Computed values

Task: estimate the r2SCAN0 result for SrBe2F6 in P2.
Answer: volume 12.4 Å³/atom